Within PBEsol, Ti8NiCd3 (P4/mmm) is found to have a frequency of the lowest Γ-point optical mode (negative values denote imaginary frequencies) of 44.10 cm^-1.